Computed values

Calculations on a Cl–C defect pair (Cl(C)–C(Si)) in 4H-carborundum in P63mc, #186 (4H polytype, charge 0, spin 1/2, on the hexagonal site of C and the quasi-cubic site of Si, about Cs symmetry, nucleus: Si with 4 C at 1.88 to 1.91 Å and 1 Si at 2.65 Å, 2.65 Å from the atom with the most spin, mean of 2 alike) with r2SCAN on HSE06 geometries yield a net spin on the atom (in its Voronoi cell) of 0.055 electrons.

Calculations on a vacancy–Nb defect pair (V(O)–Nb(Hf)) in m-hafnium(IV) oxide (charge -2, spin 1/2, on the O site with 4 Hf at a mean 2.20 Å, about C1 symmetry, nucleus: O with 2 Hf at 2.01 to 2.02 Å and 1 Nb at 2.08 Å, 2.08 Å from the atom with the most spin) with r2SCAN on HSE06 geometries yield a net spin on the atom (in its Voronoi cell) of 0.048 electrons.

With r2SCAN on HSE06 geometries, we obtain for an O–Cl defect pair (O(i)–Cl(O)) in monoclinic zirconium(IV) oxide (charge -2, spin 1/2, on the O site with 3 Zr at a mean 2.09 Å, about C1 symmetry, nucleus: Zr with 7 O at 2.06 to 2.28 Å, 3.15 Å from the atom with the most spin) a net spin on the atom (in its Voronoi cell) of 0.153 electrons.